DFT results

r²SCAN gives Al$_{3}$V [I4/mmm] (D022 structure, [001] tensile loading, all other stress components relaxed to zero) (remark: run without spin, though a magnetic state lies lower at the highest stress; past the first instability in r2SCAN) a transverse strain (along [100], at 17.5% tensile strain) of -1.2 %, a transverse strain (along [100], at 20% tensile strain) of -1.3 %, a transverse strain (along [100], at 22.5% tensile strain) of -1.4 %, a transverse strain (along [100], at 25% tensile strain) of -1.5 %, a transverse strain (along [100], at 27.5% tensile strain) of -1.6 % and a transverse strain (along [100], at 30% tensile strain) of -1.7 %.

r²SCAN gives CuZn [Pm-3m] (in tension along [100], other stresses relaxed) a transverse strain (perpendicular to the load and to [010], at 7.5% tensile strain) of -3.5 %.

r²SCAN predicts that an ordered alloy with S on 1 of 16 Mo sites in Mo [Im-3m] (neutral Mo15S cell of symmetry P4mm, in tension along [100], other stresses relaxed) (remark: the cell distorts with no load, and only one orientation of that was followed) has a transverse strain (along [010], at 15% tensile strain) of -3.5 %, a transverse strain (along [010], at 17.5% tensile strain) of -4.1 % and a transverse strain (along [010], at 20% tensile strain) of -4.9 %.

r²SCAN gives a periodically ordered alloy containing 1 Se_W per 16 W lattice sites in W [Im-3m] (neutral W$_{15}$Se supercell, space group Pm-3m, uniaxial tension along [100], transverse stresses relaxed) a transverse strain (along [010], at 1% tensile strain) of -0.3 %, a transverse strain (along [010], at 2.5% tensile strain) of -0.7 %, a transverse strain (along [010], at 5% tensile strain) of -1.5 %, a transverse strain (along [010], at 7.5% tensile strain) of -2.2 %, a transverse strain (along [010], at 10% tensile strain) of -3.0 % and a transverse strain (along [010], at 12.5% tensile strain) of -3.8 %.

r²SCAN predicts that an ordered alloy with B on 1 of 8 N sites in TiN [Fm-3m] (neutral Ti8N7B cell of symmetry Fm-3m, in tension along [100], other stresses relaxed) has a transverse strain (along [010], at 15% tensile strain) of -2.2 %, a transverse strain (along [010], at 17.5% tensile strain) of -2.5 % and a transverse strain (along [010], at 20% tensile strain) of -2.8 %.

r²SCAN gives AsIn [F-43m] (tensile axis [100], superimposed isotropic tension held at 2 GPa, remaining stresses relaxed, with the hydrostatically expanded crystal as the stress and strain reference) a transverse strain (along [010], at 30% tensile strain) of -5.7 %, a transverse strain (along [010], at 32.5% tensile strain) of -6.2 %, a transverse strain (along [010], at 35% tensile strain) of -6.7 %, a transverse strain (along [010], at 37.5% tensile strain) of -7.5 % and a transverse strain (along [010], at 40% tensile strain) of -8.6 %.

r²SCAN gives Ti2AlN [P63/mmc] (MAX-phase structure, in tension along [2-1-10], other stresses relaxed) (remark: past the first instability in r2SCAN) a transverse strain (along [0001], at 20% tensile strain) of -4.7 %, a transverse strain (along [0001], at 22.5% tensile strain) of -5.1 %, a transverse strain (along [0001], at 25% tensile strain) of -5.8 % and a transverse strain (along [0001], at 26.2% tensile strain) of -6.2 %.

r²SCAN gives WC [P-6m2] (WC-type structure, under a constant hydrostatic pressure of 4 GPa, in tension along [0001], other stresses relaxed, stress and strain counted from the hydrostatic state) (remark: past the first instability in r2SCAN) a transverse strain (along [2-1-10], at 30% tensile strain) of -4.5 %, a transverse strain (along [2-1-10], at 32.5% tensile strain) of -4.9 % and a transverse strain (along [2-1-10], at 35% tensile strain) of -5.4 %.